Simulation summary

crystal  system  theory  remark  result
aqueous cleavage of the Si-Si bond of SiH(OH)-SiH2 in the ring SiH(OH)(SiH2)4 (a cluster model of amorphous silicon) by F⁻  3 extra explicit H2O, [etchant] = 1 M, associative pathway  ωB97M-V/C-PCM//B3LYP-D4  this method missed its lab check  largest free energy barrier at 25 °C measured from the reactants or any preceding minimum 31.5 kJ mol⁻¹; log10(k<sub>Eyring</sub>/s⁻¹) per bond at 25 °C with 1 mol/L etchant 7.3
wet-chemical Si-H bond oxidation by aqueous H<sub>2</sub>O<sub>2</sub> in a Si(SiH<sub>3</sub>)<sub>3</sub>-H cluster representing silicon  etchant conc. 1 M, 3 added explicit waters, alternate to the lowest path located, single-step oxidation mechanism  PBE0-D3(BJ)/SMD//B3LYP-D4  this method missed its lab check; a closed shell was kept, though an open one is lower  largest free energy barrier at 25 °C measured from the reactants or any preceding minimum 141.9 kJ mol⁻¹
aqueous oxidation of the Si-Si bond of SiF-Si across the dimer of a nine-atom cage cut from Si(100) and capped with H (a cluster model of silicon) by HO2⁻  multistep oxidation in 1 M etchant with 3 extra explicit solvent waters  ωB97M-V/C-PCM//B3LYP-D4  this method missed its lab check  activation free energy at 25 °C (largest rise from the reactants or any earlier minimum, on or off the pathway) 61.3 kJ mol⁻¹; log10(k<sub>Eyring</sub>/s⁻¹) per bond at 25 °C with 1 mol/L etchant 2.0
the aqueous cleavage of the Si-N bond of Si(NH2)2(OH)-NHSiH3 (a cluster model of silicon nitride) by acid hydrolysis with H3O⁺  no further explicit waters, etchant at 1 mol/L, an alternative to the lowest path found, associative path  DLPNO-CCSD(T)/CBS//B3LYP-D4 plus ωB97M-V/SMD solvation  this method missed its lab check; with so few waters the separated reactants lie too high, so the etchant seems too reactive; ωB97M-V's Si-N barriers are far below those from measured etch rates  largest free energy barrier at 25 °C measured from the reactants or any preceding minimum 137.9 kJ mol⁻¹